First-principles data

- reaction Ir(EtCp)(chd)* → Ir(cyclo[CH2CHCHCHCHCH])(EtCp)* + H* on Ir(111) precovered with 1.2 (EtCp) per nm², 1.61 nm² cell, chd: 1,3-cyclohexadiene: RPBE//rev-vdW-DF2 (remark: the reactant is unbound in this method, so this means little) intrinsic activation energy of the surface step, from the adsorbed reactant 0.22 eV
- surface step chd* → cyclo[CH2CHCHCHCHCH]* + H* on the Mo(110) surface carrying 5.3 preadsorbed I per nm², 1.12 nm² cell, chd: 1,3-cyclohexadiene: RPBE//rev-vdW-DF2 (remark: the layer rearranges into a higher form than its reference, and a lower one may exist; the reactant is unbound in this method, so this means little) intrinsic activation energy of the surface step, from the adsorbed reactant 0.19 eV
- scission of surface-bound CH2C(CH2)N into surface-bound CH2CN and CH2 on the Hf/N termination of HfN(100): RPBE//rev-vdW-DF2 intrinsic activation energy of the surface step, from the adsorbed reactant 1.35 eV
- reaction AlCpCl2* → AlCpCl* + Cl* on Al/Cu-terminated η2-CuAl(001) (axes b < c < a): optB88-vdW//rev-vdW-DF2 (remark: the same calculation in rev-vdW-DF2 missed its lab check; the top lies below the separated reactants or products) intrinsic activation energy of the surface step, from the adsorbed reactant 0.31 eV, Ea,app (from the gas-phase reactant) -2.09 eV
- surface reaction H2O2(ads) → 2 OH(ads) on Rh(111) with 1.9 preadsorbed Cp ligands per nm², 1.57 nm² cell: optB88-vdW//rev-vdW-DF2 (remark: the same calculation in rev-vdW-DF2 missed its lab check on clean surfaces' barriers) intrinsic activation energy of the surface step, from the adsorbed reactant 0.00 eV, reverse activation barrier from the separately adsorbed products 2.78 eV
- PH3* dissociation to PH2* and H* on Mo/Si-terminated t-MoSi2(110): r2SCAN+rVV10//rev-vdW-DF2 (remark: the same calculation in rev-vdW-DF2 missed its lab check) intrinsic activation energy of the surface step, from the adsorbed reactant 0.86 eV, Ea,app (from the gas-phase reactant) -0.77 eV
- elementary step Ta(CH2)* → CH2* + Ta* on an N-terminated ε-TaN(10-11) slab: optB88-vdW//rev-vdW-DF2 (remark: the same calculation in rev-vdW-DF2 missed its lab check) intrinsic activation energy of the surface step, from the adsorbed reactant 0.74 eV
- reaction Ru(PhEt)(chd)* → Ru(cyclo[CH2CHCHCHCHCH])(PhEt)* + H* on Ru(10-15) precovered with 11.8 H per nm², 1.69 nm² cell, PhEt: ethylbenzene, chd: 1,3-cyclohexadiene: optB88-vdW//rev-vdW-DF2 (remark: the same calculation in rev-vdW-DF2 missed its lab check on clean surfaces' barriers; an adsorbate's ring lies on the surface, and has nearly left its metal; the barrier may be too low, as DFT didn't follow the whole path) intrinsic activation energy of the surface step, from the adsorbed reactant 0.47 eV
- ScBr3* decomposition to ScBr2* + Br* over Al/Sc-terminated Al3Sc(111) with 10.3 atoms/nm² of predeposited scandium, 1.16 nm² cell: RPBE//rev-vdW-DF2 (remark: an adsorbed state may be short-lived; it may split as it lands) intrinsic activation energy of the surface step, from the adsorbed reactant 0.47 eV
- the reaction HCN* → CH* + N* on Al/Ru-terminated RuAl(110): RPBE//rev-vdW-DF2 intrinsic activation energy of the surface step, from the adsorbed reactant 1.46 eV, Ea,app (from the gas-phase reactant) -0.02 eV
- reaction cyclo[C(CHCH2)CHCHCHCH]* → cyclo[C(CCH2)CHCHCHCH]* + H* on Ni-terminated δ-Ni2Si(100) (axes b < a < c) precovered with 15.3 Si per nm², 1.05 nm² cell: r2SCAN+rVV10//rev-vdW-DF2 (remark: the same calculation in rev-vdW-DF2 missed its lab check on clean surfaces' barriers; the barrier may be too high, as the path starts above the reactants' lowest state) intrinsic activation energy of the surface step, from the adsorbed reactant 1.87 eV, change in transition-state energy from the clean surface, with both energies relative to the gas 1.94 eV
- ZrF(ad) → Zr(ad) + F(ad) on the Al-terminated D0₂₃ ZrAl3(110) slab: r2SCAN+rVV10//rev-vdW-DF2 (remark: the same calculation in rev-vdW-DF2 missed its lab check) intrinsic activation energy of the surface step, from the adsorbed reactant 1.47 eV
- scission of surface-bound CH2OH into surface-bound CH2 and OH on the Co/Si termination of CoSi2(110): r2SCAN+rVV10//rev-vdW-DF2 (remark: the same calculation in rev-vdW-DF2 missed its lab check) intrinsic activation energy of the surface step, from the adsorbed reactant 0.44 eV
- COH* → OH* + C* on an Si-terminated (021) surface of ZrSi2, with the axis convention c < a < b: RPBE//rev-vdW-DF2 intrinsic activation energy of the surface step, from the adsorbed reactant 0.40 eV
- reaction Al(CH3)2Cl* → Al(CH3)Cl* + CH3* on Al/Ni-terminated NiAl(110) precovered with 3.7 (Cp) per nm², 1.64 nm² cell: rev-vdW-DF2 (remark: this method missed its lab check on clean surfaces' barriers) intrinsic activation energy of the surface step, from the adsorbed reactant 0.99 eV, Ea,app (from the gas-phase reactant) 0.27 eV
- Al(CH3)3* → Al(CH3)2* + CH3* on the (110) face of CoAl, Al/Co-terminated, with 6.6 Cl nm⁻² preadsorbed, 0.91 nm² cell: rev-vdW-DF2 (remark: this method missed its lab check on clean surfaces' barriers; the saddle has no imaginary mode on a rigid slab; the layer rearranges into a higher form than its reference, and a lower one may exist; DFT didn't follow the whole path) intrinsic activation energy of the surface step, from the adsorbed reactant 0.27 eV, reverse activation barrier from the separately adsorbed products 0.89 eV